Calculated properties

With r2SCAN+rVV10, we obtain for hexagonal zirconium(0001) on top of α-Li2O(111) (remark: this method failed a lab check: work of separation) an ideal work of separation (W_sep) of 0.900 J m⁻².